Relaxed structures from a DFT study of these cases:
- V on Si's site with added H near the interface of nitrided SiO2 on the polar faces of 4H-SiC
- V on Si's site near the interface of nitrided SiO2 on the polar faces of 4H-SiC

They can include metastable forms and reference structures, such as a clean host or a free molecule. Learned potentials proposed many of the starting structures, and made any amorphous part.

A periodic cell (C83H4N13O62Si121V), relaxed in r2SCAN:
284
Lattice="11.0972 0 0 -0.4268 11.089 0 -0.4669 -0.38 26.8402" pbc="T T T"
C 7.982 0.707 0.542
C 2.02 2.063 0.717
C 3.28 7.294 0.695
C 0.204 7.955 0.685
C 10.124 2.945 0.795
C 6.335 6.523 0.753
N 4.999 1.382 0.92
C 1.21 5.062 0.861
N 8.371 8.792 0.885
N 5.399 9.573 0.866
N 2.444 10.255 0.943
N 10.539 10.977 0.898
N 7.088 3.614 0.964
N 4.187 4.288 0.971
N 9.244 5.831 1
Si 9.725 1.141 1.308
Si 6.675 1.908 1.344
Si 5.021 7.859 1.28
Si 1.988 8.557 1.334
Si 10.042 9.294 1.295
Si 7.099 10.013 1.252
Si 1.571 0.329 1.362
Si 3.752 2.592 1.362
Si 0.757 3.336 1.425
Si 8.769 4.143 1.424
Si 5.836 4.783 1.431
Si 2.939 5.519 1.423
Si 8.043 7.082 1.4
Si 4.133 10.764 1.362
Si -0.164 6.255 1.46
C 9.68 1.14 3.213
C 6.705 1.862 3.233
C 4.988 7.779 3.196
C 1.986 8.504 3.233
C 10.122 9.245 3.21
C 7.123 10.034 3.18
C 1.573 0.383 3.252
C 3.708 2.595 3.259
C 0.739 3.338 3.293
C 8.823 4.095 3.29
C 5.85 4.836 3.296
C 2.877 5.569 3.289
C -0.125 6.292 3.308
C 7.973 7.063 3.274
C 4.136 10.74 3.252
Si 8.831 10.492 3.841
Si 6.274 0.147 3.873
Si 3.278 0.874 3.896
Si 0.298 1.607 3.888
Si 8.4 2.361 3.881
Si 5.424 3.096 3.89
Si 2.449 3.836 3.908
Si 10.538 4.568 3.913
Si 7.55 5.335 3.917
Si 4.577 6.069 3.903
Si 1.584 6.789 3.902
Si 9.683 7.541 3.897
Si 6.693 8.304 3.858
Si 3.706 9.011 3.863
Si 0.717 9.748 3.879
C 8.83 10.486 5.747
C 6.276 0.145 5.772
C 3.282 0.878 5.799
C 0.3 1.608 5.788
C 8.404 2.361 5.772
C 5.433 3.102 5.776
C 2.442 3.84 5.789
C 10.536 4.578 5.789
C 7.55 5.332 5.798
C 4.574 6.069 5.793
C 1.58 6.789 5.788
C 9.68 7.537 5.78
C 6.689 8.289 5.769
C 3.707 9.008 5.769
C 0.722 9.745 5.787
Si 1.581 0.372 6.435
Si 9.676 1.12 6.377
Si 6.702 1.867 6.41
Si 3.733 2.611 6.391
Si 0.723 3.35 6.386
Si 8.824 4.092 6.401
Si 5.847 4.831 6.419
Si 2.87 5.567 6.415
Si -0.136 6.309 6.404
Si 7.972 7.055 6.415
Si 4.989 7.79 6.42
Si 2.003 8.507 6.411
Si 10.105 9.254 6.394
Si 7.124 10.005 6.405
Si 4.147 10.734 6.404
C 9.663 1.127 8.25
C 6.695 1.873 8.302
C 3.748 2.619 8.26
C 0.712 3.367 8.259
C 8.82 4.097 8.276
C 5.844 4.83 8.31
C 2.874 5.561 8.298
C -0.144 6.319 8.283
C 7.972 7.049 8.31
C 4.987 7.784 8.316
C 1.999 8.488 8.293
C 10.102 9.247 8.275
C 7.128 10 8.303
C 4.163 10.734 8.287
C 1.598 0.351 8.367
Si 2.038 2.177 8.828
Si 10.887 -0.118 8.897
Si 7.968 0.639 8.937
Si 4.989 1.369 8.937
Si 10.086 2.847 8.861
Si 7.124 3.6 8.936
Si 1.154 5.116 8.893
Si 9.259 5.813 8.932
Si 6.267 6.553 8.949
Si 0.288 8.032 8.944
Si 8.405 8.771 8.946
Si 2.498 10.169 8.942
Si 4.147 4.334 8.955
Si 3.284 7.277 8.966
Si 5.425 9.501 8.957
V 1.52 0.495 10.678
C 2.097 2.287 10.673
C 10.08 2.846 10.713
C 10.801 -0.153 10.766
C 7.959 0.65 10.836
C 4.979 1.368 10.84
C 7.131 3.604 10.833
C 1.148 5.142 10.76
C 9.264 5.81 10.837
C 6.272 6.551 10.847
C 8.406 8.766 10.846
C 2.535 10.12 10.774
C 4.161 4.338 10.871
C 3.279 7.257 10.876
C 0.279 8.033 10.86
C 5.431 9.49 10.862
Si 0.708 3.384 11.162
Si 9.682 1.155 11.438
Si 6.682 1.881 11.449
Si 8.855 4.074 11.439
Si 7.979 7.049 11.448
Si 3.726 2.615 11.492
Si 5.867 4.835 11.487
Si 2.845 5.541 11.499
Si -0.131 6.303 11.491
Si 4.982 7.76 11.502
Si 1.993 8.506 11.496
Si 10.108 9.268 11.494
Si 7.125 10.004 11.466
Si 4.13 10.718 11.478
H 1.674 0.304 12.705
C 0.745 3.311 12.889
C 9.729 1.173 13.337
C 6.681 1.891 13.323
C 7.994 7.061 13.318
C 3.685 2.612 13.411
C 8.9 4.056 13.36
C 5.902 4.839 13.403
C 2.822 5.507 13.44
C -0.132 6.261 13.448
C 4.964 7.731 13.43
C 1.958 8.496 13.398
C 10.118 9.313 13.415
C 7.115 10.016 13.359
C 4.126 10.723 13.388
C 1.582 0.423 13.811
Si 8.408 2.364 13.93
Si 2.21 3.746 13.912
Si -0.376 4.395 13.901
Si 7.658 5.333 13.937
Si 6.261 0.166 13.967
Si 0.335 1.863 13.96
Si 5.43 3.138 14.012
Si 9.671 7.582 13.98
Si 6.696 8.27 13.986
Si 3.676 8.987 13.956
Si 8.812 10.556 13.959
Si 3.365 0.901 14.112
Si 4.55 5.971 14.066
Si 1.562 6.732 14.098
Si 0.706 9.712 14.17
C 0.711 3.343 15.213
H 6.71 8.264 15.468
O 8.418 2.197 15.572
O 7.942 5.44 15.556
O 3.478 8.928 15.583
O 8.591 10.744 15.6
N 6.34 0.419 15.714
O 3.699 0.993 15.722
O 4.552 5.687 15.71
N 9.504 7.755 15.697
N 5.419 3.123 15.775
N 1.627 6.764 15.885
N 0.734 9.38 15.899
Si 7.963 0.761 16.21
Si 5.128 1.491 16.344
H 0.683 3.336 16.301
Si 2.141 8.394 16.336
Si 8.983 6.298 16.451
Si 5.017 4.508 16.748
O 10.349 5.417 16.726
Si -0.632 8.735 16.755
Si 0.607 6.221 17.203
O 6.116 5.182 17.742
O 7.954 0.88 17.79
O 3.912 3.93 17.833
O 8.231 6.756 17.777
O 0.019 7.64 17.773
O 2.617 8.351 17.858
O 9.735 9.651 17.873
O 4.993 1.556 17.962
Si 6.877 6.355 18.547
O 1.162 5.621 18.63
O 5.969 7.69 18.697
O 0.301 0.622 18.815
Si 4.017 2.599 18.769
O 2.55 1.95 18.948
Si 10.013 10.463 19.238
Si 7.635 0.401 19.292
O 6.047 10.349 19.335
Si 2.486 8.822 19.383
O 2.082 10.386 19.364
Si 1.744 0.712 19.556
O 9.02 -0.208 19.821
Si 5.553 8.846 19.754
O 7.429 5.819 19.961
Si 0.686 6.356 20.04
O 3.965 8.776 20.022
O 10.143 6.213 20.133
O 1.447 7.811 20.122
O 7.403 1.748 20.15
O 4.608 2.847 20.243
O -0.374 9.798 20.575
Si 8.803 5.527 20.769
O 8.923 3.899 20.882
O 6.254 8.449 21.149
O 1.438 0.85 21.157
Si 7.913 2.717 21.357
O 1.189 5.625 21.403
Si 5.12 2.631 21.756
Si 0.218 10.674 21.831
O 6.544 3.392 21.925
O 5.425 1.082 22.151
O 8.574 6.151 22.233
O 7.603 10.429 22.172
O 8.648 1.842 22.509
Si 6.612 9.211 22.512
O 10.536 0.064 22.77
O 3.979 3.128 22.771
O 1.265 9.906 22.802
Si 8.979 0.335 23.007
Si 1.288 5.779 23.005
O 5.304 9.814 23.238
O 2.341 6.924 23.442
Si 5.276 0.242 23.527
Si 7.724 6.617 23.503
O 7.332 8.171 23.474
O 1.823 4.377 23.578
O 6.39 5.712 23.664
O -0.106 6.134 23.731
O 3.718 0.229 23.875
Si 3.18 3.667 24.057
Si 2.035 10.361 24.161
O 8.634 0.017 24.576
O 4.583 7.324 24.692
O 6.144 0.868 24.767
O 4.197 4.686 24.795
Si 5.292 5.87 24.829
O 8.628 6.534 24.82
Si 2.985 7.527 24.788
O 2.569 9.061 24.935
O 1.501 0.133 25.126
O 2.65 2.533 25.081
Si 10.121 6.055 25.095
O -0.057 2.161 25.206
O 8.265 2.373 25.345
Si 7.602 0.868 25.509
O 9.981 4.471 25.457
Si 1.418 1.654 25.683
Si 9.731 2.914 25.817
O 2.52 6.705 26.118
O -0.29 7.151 26.115
O 6.132 5.877 26.203
H 0.789 4.684 26.611

A periodic cell (C83H4N13O62Si121V, charge +1, net moment 1 μB), relaxed in r2SCAN:
284
Lattice="11.0972 0 0 -0.4268 11.089 0 -0.4669 -0.38 26.8402" pbc="T T T"
C 7.982 0.707 0.544
C 2.019 2.062 0.72
C 3.278 7.292 0.695
C 0.202 7.954 0.685
C 10.123 2.945 0.797
C 6.335 6.521 0.752
N 4.997 1.381 0.925
C 1.209 5.06 0.865
N 8.37 8.793 0.889
N 5.398 9.573 0.87
N 2.443 10.255 0.949
N 10.538 10.976 0.903
N 7.087 3.613 0.968
N 4.185 4.286 0.977
N 9.243 5.83 1.004
Si 7.098 10.014 1.247
Si 9.723 1.142 1.305
Si 6.675 1.907 1.341
Si 5.021 7.858 1.272
Si 1.986 8.556 1.331
Si 10.042 9.294 1.292
Si 1.57 0.329 1.359
Si 3.749 2.591 1.359
Si 0.756 3.334 1.424
Si 8.769 4.141 1.421
Si 5.835 4.782 1.429
Si 2.938 5.518 1.421
Si 8.042 7.082 1.397
Si 4.132 10.764 1.359
Si -0.165 6.254 1.456
C 9.679 1.14 3.218
C 6.704 1.862 3.236
C 4.987 7.777 3.195
C 1.984 8.503 3.236
C 10.121 9.244 3.215
C 7.122 10.033 3.182
C 1.572 0.382 3.257
C 3.706 2.593 3.264
C 0.738 3.336 3.298
C 8.822 4.094 3.292
C 5.848 4.834 3.299
C 2.876 5.568 3.292
C -0.126 6.291 3.31
C 7.972 7.063 3.275
C 4.135 10.739 3.255
Si 8.829 10.491 3.838
Si 6.274 0.146 3.869
Si 3.277 0.872 3.893
Si 0.296 1.606 3.885
Si 8.398 2.361 3.877
Si 5.423 3.096 3.888
Si 2.447 3.835 3.905
Si 10.536 4.568 3.909
Si 7.549 5.335 3.913
Si 4.577 6.068 3.899
Si 1.583 6.787 3.898
Si 9.682 7.54 3.894
Si 6.692 8.303 3.853
Si 3.706 9.008 3.857
Si 0.716 9.747 3.875
C 8.828 10.485 5.749
C 6.276 0.145 5.774
C 3.279 0.876 5.81
C 0.297 1.609 5.799
C 8.401 2.362 5.773
C 5.431 3.101 5.78
C 2.441 3.839 5.793
C 10.534 4.578 5.79
C 7.549 5.331 5.798
C 4.573 6.068 5.793
C 1.579 6.787 5.79
C 9.679 7.536 5.781
C 6.688 8.288 5.769
C 3.707 9.006 5.77
C 0.723 9.746 5.797
Si 1.575 0.376 6.416
Si 9.668 1.12 6.373
Si 6.701 1.867 6.407
Si 3.732 2.613 6.389
Si 0.721 3.355 6.382
Si 8.822 4.093 6.397
Si 5.846 4.832 6.415
Si 2.871 5.567 6.41
Si -0.138 6.309 6.4
Si 7.97 7.054 6.411
Si 4.991 7.787 6.415
Si 2.005 8.502 6.4
Si 10.101 9.251 6.39
Si 7.123 10.002 6.401
Si 4.15 10.73 6.393
C 9.655 1.127 8.247
C 6.694 1.872 8.304
C 3.752 2.622 8.27
C 0.708 3.371 8.262
C 8.818 4.098 8.275
C 5.845 4.831 8.31
C 2.872 5.56 8.299
C -0.144 6.319 8.283
C 7.971 7.047 8.31
C 4.988 7.782 8.316
C 2.001 8.483 8.294
C 10.099 9.239 8.276
C 7.128 10 8.303
C 4.165 10.732 8.29
C 1.573 0.369 8.419
Si 2.047 2.211 8.818
Si 7.964 0.639 8.939
Si 4.996 1.372 8.941
Si 10.075 2.85 8.861
Si 7.123 3.602 8.938
Si 1.152 5.121 8.896
Si 9.257 5.813 8.933
Si 0.282 8.026 8.946
Si 8.399 8.765 8.946
Si 2.519 10.145 8.907
Si 10.422 10.952 8.895
Si 4.152 4.343 8.957
Si 6.269 6.552 8.95
Si 3.291 7.268 8.964
Si 5.434 9.493 8.956
V 1.632 0.431 10.598
C 2.076 2.249 10.691
C 10.075 2.849 10.714
C 10.851 -0.125 10.76
C 7.972 0.649 10.839
C 4.983 1.373 10.841
C 7.13 3.607 10.834
C 1.149 5.135 10.762
C 9.263 5.812 10.838
C 6.272 6.554 10.848
C 8.412 8.776 10.845
C 2.526 10.13 10.806
C 4.157 4.341 10.87
C 3.278 7.262 10.875
C 0.275 8.033 10.858
C 5.429 9.491 10.861
Si 0.693 3.382 11.172
Si 9.696 1.16 11.449
Si 8.852 4.078 11.445
Si 6.694 1.886 11.456
Si 3.731 2.622 11.497
Si 5.868 4.838 11.493
Si 2.842 5.541 11.507
Si -0.135 6.297 11.498
Si 7.982 7.054 11.452
Si 4.985 7.758 11.51
Si 1.977 8.477 11.51
Si 10.114 9.282 11.494
Si 7.129 10.007 11.472
Si 4.161 10.732 11.493
H 1.554 0.37 12.71
C 0.745 3.308 12.897
C 9.732 1.179 13.345
C 6.682 1.893 13.325
C 7.995 7.066 13.317
C 3.682 2.612 13.405
C 8.9 4.059 13.362
C 5.902 4.841 13.404
C 2.822 5.51 13.441
C -0.131 6.264 13.448
C 4.965 7.732 13.431
C 1.96 8.499 13.396
C 10.122 9.323 13.409
C 7.115 10.019 13.36
C 4.128 10.723 13.386
C 1.578 0.429 13.82
Si 8.408 2.368 13.939
Si 2.209 3.749 13.916
Si -0.377 4.401 13.908
Si 7.659 5.338 13.942
Si 6.265 0.17 13.975
Si 0.331 1.871 13.987
Si 5.432 3.14 14.017
Si 9.671 7.589 13.982
Si 6.698 8.272 13.992
Si 3.678 8.986 13.961
Si 8.812 10.562 13.966
Si 3.362 0.903 14.11
Si 4.551 5.971 14.073
Si 1.562 6.732 14.108
Si 0.707 9.716 14.176
C 0.711 3.353 15.221
H 6.709 8.266 15.473
O 8.415 2.2 15.577
O 7.943 5.448 15.555
O 3.474 8.933 15.582
O 8.588 10.748 15.602
N 6.338 0.422 15.716
O 3.697 0.992 15.714
O 4.548 5.686 15.71
N 9.502 7.767 15.694
N 5.412 3.124 15.773
N 1.628 6.768 15.885
N 0.736 9.382 15.896
Si 7.96 0.763 16.221
Si 5.123 1.492 16.349
H 0.684 3.352 16.309
Si 2.142 8.397 16.346
Si 8.981 6.309 16.455
O 10.348 5.426 16.715
Si 5.016 4.511 16.757
Si -0.633 8.744 16.759
Si 0.605 6.224 17.209
O 6.121 5.187 17.737
O 7.947 0.881 17.797
O 3.913 3.931 17.836
O 8.226 6.77 17.775
O 0.02 7.646 17.768
O 2.621 8.349 17.861
O 9.739 9.662 17.871
O 4.987 1.558 17.962
O 1.16 5.623 18.629
Si 6.875 6.36 18.552
O 5.962 7.689 18.701
O 0.296 0.629 18.823
Si 4.014 2.601 18.777
O 2.548 1.952 18.949
Si 10.013 10.467 19.245
Si 7.631 0.399 19.303
O 6.041 10.349 19.337
Si 2.484 8.824 19.389
O 2.077 10.387 19.354
Si 1.742 0.714 19.561
O 9.016 -0.215 19.823
Si 5.549 8.846 19.761
O 7.434 5.818 19.958
Si 0.686 6.354 20.047
O 3.961 8.779 20.03
O 10.145 6.211 20.133
O 1.443 7.811 20.12
O 7.402 1.748 20.157
O 4.609 2.848 20.247
O -0.372 9.799 20.577
Si 8.805 5.526 20.772
O 8.924 3.899 20.885
O 1.444 0.846 21.162
O 6.255 8.449 21.153
Si 7.914 2.718 21.363
O 1.194 5.623 21.406
Si 5.121 2.632 21.762
Si 0.22 10.672 21.836
O 6.544 3.392 21.93
O 5.422 1.082 22.155
O 8.573 6.152 22.234
O 7.602 10.431 22.176
O 8.649 1.843 22.516
Si 6.612 9.211 22.516
O 10.538 0.064 22.774
O 3.979 3.129 22.776
O 1.264 9.901 22.808
Si 8.981 0.335 23.009
Si 1.291 5.777 23.008
O 5.303 9.812 23.243
O 2.348 6.92 23.445
Si 5.274 0.24 23.53
Si 7.723 6.619 23.503
O 7.332 8.173 23.479
O 1.821 4.375 23.586
O 6.388 5.714 23.665
O -0.103 6.137 23.733
O 3.716 0.227 23.883
Si 3.181 3.667 24.061
Si 2.034 10.357 24.166
O 8.638 0.019 24.58
O 4.584 7.324 24.715
O 6.142 0.867 24.772
O 4.196 4.686 24.804
Si 5.293 5.867 24.832
O 8.626 6.531 24.822
Si 2.985 7.524 24.792
O 2.565 9.058 24.945
O 1.501 0.129 25.134
O 2.651 2.533 25.089
Si 10.121 6.056 25.091
O -0.057 2.16 25.209
O 8.262 2.377 25.351
Si 7.601 0.87 25.504
O 9.985 4.473 25.464
Si 1.419 1.652 25.68
Si 9.731 2.916 25.814
O 2.511 6.701 26.122
O -0.292 7.151 26.119
O 6.137 5.866 26.207
H 0.787 4.681 26.615

A periodic cell (C83H4N13O62Si121V, charge +1, net moment 1 μB), relaxed in r2SCAN:
284
Lattice="11.0972 0 0 -0.4268 11.089 0 -0.4669 -0.38 26.8402" pbc="T T T"
C 7.985 0.703 0.542
C 2.024 2.06 0.715
C 3.285 7.29 0.692
C 0.208 7.95 0.685
C 10.128 2.941 0.796
C 6.341 6.517 0.754
N 5.004 1.379 0.923
C 1.214 5.059 0.864
N 8.373 8.787 0.887
N 5.404 9.568 0.866
N 2.448 10.251 0.942
N 10.542 10.972 0.898
N 7.093 3.609 0.971
N 4.192 4.286 0.973
N 9.249 5.825 1.007
Si 7.103 10.009 1.248
Si 9.727 1.137 1.303
Si 6.68 1.903 1.345
Si 5.026 7.854 1.275
Si 1.993 8.552 1.328
Si 10.045 9.29 1.291
Si 1.575 0.326 1.356
Si 3.756 2.59 1.357
Si 0.762 3.333 1.422
Si 8.775 4.137 1.426
Si 5.841 4.779 1.432
Si 2.943 5.516 1.422
Si 8.048 7.078 1.401
Si 4.138 10.759 1.356
Si -0.159 6.251 1.462
C 1.576 0.379 3.249
C 9.681 1.135 3.212
C 6.708 1.858 3.241
C 4.992 7.774 3.197
C 1.991 8.498 3.229
C 10.123 9.24 3.21
C 7.127 10.03 3.184
C 4.141 10.735 3.248
C 3.711 2.593 3.258
C 0.743 3.336 3.292
C 8.829 4.089 3.298
C 5.854 4.83 3.302
C 2.881 5.565 3.294
C -0.121 6.289 3.317
C 7.979 7.058 3.279
Si 8.835 10.488 3.84
Si 6.275 0.141 3.871
Si 3.285 0.871 3.884
Si 0.297 1.606 3.878
Si 8.405 2.354 3.883
Si 5.425 3.091 3.892
Si 2.452 3.831 3.907
Si 10.545 4.563 3.916
Si 7.556 5.33 3.917
Si 4.581 6.064 3.9
Si 1.589 6.787 3.902
Si 9.689 7.539 3.9
Si 6.698 8.298 3.854
Si 3.709 9.007 3.856
Si 0.72 9.74 3.866
C 6.275 0.139 5.778
C 3.288 0.875 5.784
C 0.296 1.61 5.776
C 8.409 2.353 5.782
C 5.431 3.095 5.786
C 2.445 3.836 5.796
C 10.545 4.571 5.801
C 7.556 5.325 5.804
C 4.578 6.063 5.794
C 1.585 6.791 5.798
C 9.687 7.537 5.793
C 6.693 8.282 5.769
C 3.709 9.005 5.77
C 0.724 9.738 5.77
C 8.834 10.482 5.754
Si 1.579 0.373 6.384
Si 9.686 1.113 6.384
Si 6.704 1.862 6.406
Si 3.727 2.603 6.398
Si 0.732 3.338 6.396
Si 8.832 4.085 6.401
Si 5.851 4.825 6.414
Si 2.873 5.564 6.41
Si -0.129 6.304 6.405
Si 7.977 7.05 6.411
Si 4.992 7.785 6.408
Si 2.005 8.514 6.409
Si 10.115 9.258 6.4
Si 7.126 9.998 6.396
Si 4.14 10.731 6.399
C 1.58 0.373 8.278
C 9.684 1.109 8.276
C 6.702 1.866 8.304
C 3.735 2.609 8.284
C 0.73 3.342 8.285
C 8.828 4.089 8.284
C 5.849 4.824 8.312
C 2.874 5.565 8.301
C -0.134 6.308 8.293
C 7.98 7.045 8.313
C 4.99 7.779 8.308
C 2.001 8.514 8.313
C 10.116 9.258 8.303
C 7.123 9.993 8.299
C 4.138 10.732 8.303
Si -0.125 -0.107 8.913
Si 7.975 0.627 8.92
Si 4.994 1.369 8.929
Si 2.033 2.096 8.864
Si 10.096 2.842 8.865
Si 7.132 3.595 8.933
Si 4.146 4.331 8.942
Si 1.16 5.093 8.892
Si 9.266 5.806 8.931
Si 6.27 6.55 8.94
Si 3.284 7.288 8.945
Si 0.29 8.023 8.943
Si 8.409 8.771 8.936
Si 5.414 9.497 8.936
Si 2.43 10.237 8.934
C 2.081 2.125 10.723
C 10.096 2.836 10.733
C -0.169 -0.126 10.816
C 7.963 0.628 10.826
C 4.994 1.372 10.834
C 7.144 3.599 10.84
C 1.162 5.096 10.771
C 9.271 5.799 10.843
C 6.273 6.549 10.843
C 8.406 8.769 10.84
C 5.408 9.485 10.844
C 2.45 10.222 10.839
C 4.158 4.342 10.861
C 3.272 7.285 10.859
C 0.278 8.013 10.862
Si 0.737 3.325 11.183
Si 9.685 1.134 11.39
Si 6.692 1.878 11.442
Si 8.871 4.065 11.448
Si 7.985 7.042 11.443
Si 7.106 9.986 11.45
Si 3.729 2.616 11.466
Si 5.873 4.831 11.481
Si 2.851 5.559 11.471
Si -0.123 6.276 11.492
Si 4.98 7.756 11.49
Si 1.973 8.507 11.496
Si 10.109 9.26 11.481
Si 4.144 10.734 11.466
V 1.566 0.429 11.559
C 0.776 3.324 12.931
C 9.492 1.07 13.258
C 6.65 1.886 13.318
C 7.999 7.05 13.313
C 7.056 9.964 13.343
C 3.702 2.628 13.392
C 8.924 4.034 13.387
C 5.915 4.838 13.4
C 2.848 5.563 13.409
C 4.954 7.724 13.419
C 1.954 8.509 13.388
C 10.109 9.308 13.403
C 4.137 10.714 13.367
C -0.121 6.252 13.454
C 1.615 0.421 13.697
Si 8.338 2.364 13.937
Si 2.312 3.846 13.88
Si -0.348 4.403 13.936
Si 7.672 5.328 13.943
Si 3.674 8.986 13.949
Si 8.72 10.452 13.945
Si 6.251 0.154 13.967
H 10.354 1.189 13.97
Si 5.43 3.143 14.011
Si 9.675 7.574 13.98
Si 6.675 8.233 13.984
Si 3.388 0.89 14.069
Si 0.784 1.994 14.145
Si 4.571 5.979 14.063
Si 1.566 6.756 14.101
Si 0.707 9.739 14.15
C 0.917 3.477 15.293
H 6.694 8.233 15.465
O 8.439 2.165 15.566
O 7.95 5.444 15.558
O 3.477 8.948 15.572
O 8.572 10.712 15.576
N 6.334 0.411 15.707
O 3.7 0.993 15.682
O 4.544 5.675 15.697
N 9.5 7.768 15.689
N 5.421 3.121 15.768
N 1.635 6.788 15.876
N 0.73 9.402 15.877
Si 7.957 0.734 16.213
Si 5.121 1.488 16.337
Si 2.14 8.422 16.334
H 0.977 3.484 16.379
Si 8.986 6.31 16.454
O 10.363 5.431 16.696
Si -0.635 8.757 16.743
Si 5.022 4.508 16.752
Si 0.614 6.241 17.2
O 6.125 5.191 17.726
O 7.954 0.858 17.785
O 3.918 3.927 17.828
O 8.236 6.765 17.777
O 0.021 7.66 17.753
O 4.975 1.547 17.948
O 2.614 8.377 17.851
O 9.736 9.672 17.858
O 1.163 5.635 18.618
Si 6.881 6.358 18.551
O 5.97 7.69 18.695
O 0.303 0.629 18.809
Si 4.015 2.597 18.773
O 2.543 1.96 18.941
Si 10.018 10.469 19.238
Si 7.636 0.394 19.3
O 6.045 10.347 19.334
Si 2.485 8.834 19.386
O 2.088 10.399 19.363
Si 1.741 0.721 19.561
O 9.023 -0.215 19.82
Si 5.553 8.843 19.759
O 7.436 5.812 19.955
Si 0.688 6.358 20.044
O 3.965 8.774 20.018
O 7.41 1.751 20.139
O 10.147 6.21 20.123
O 1.443 7.817 20.108
O 4.615 2.837 20.238
O -0.364 9.802 20.566
Si 8.81 5.523 20.77
O 8.931 3.897 20.878
O 6.255 8.444 21.149
O 1.433 0.856 21.158
Si 7.919 2.716 21.355
O 1.197 5.629 21.4
Si 5.127 2.627 21.758
Si 0.22 10.674 21.832
O 6.549 3.392 21.916
O 5.434 1.079 22.149
O 8.578 6.152 22.229
O 7.602 10.427 22.167
O 8.65 1.837 22.504
Si 6.613 9.207 22.514
O 10.535 0.056 22.767
O 3.983 3.125 22.767
O 1.271 9.905 22.796
Si 8.978 0.33 23.006
Si 1.296 5.776 23.006
O 5.304 9.81 23.238
O 2.35 6.92 23.44
Si 5.279 0.239 23.527
Si 7.729 6.615 23.503
O 7.336 8.168 23.473
O 1.829 4.372 23.571
O 6.397 5.707 23.665
O -0.099 6.131 23.73
O 3.72 0.229 23.869
Si 3.186 3.663 24.055
Si 2.04 10.358 24.159
O 8.634 0.013 24.573
O 4.591 7.319 24.698
O 6.144 0.865 24.768
O 4.202 4.681 24.794
Si 5.299 5.864 24.83
O 8.634 6.532 24.819
Si 2.993 7.524 24.787
O 2.575 9.059 24.932
O 1.505 0.129 25.124
O 2.653 2.53 25.08
Si 10.127 6.051 25.093
O -0.055 2.157 25.205
O 8.267 2.37 25.346
Si 7.603 0.866 25.506
O 9.986 4.469 25.46
Si 1.422 1.65 25.678
Si 9.734 2.911 25.815
O 2.524 6.701 26.117
O -0.285 7.145 26.117
O 6.138 5.866 26.207
H 0.791 4.686 26.614
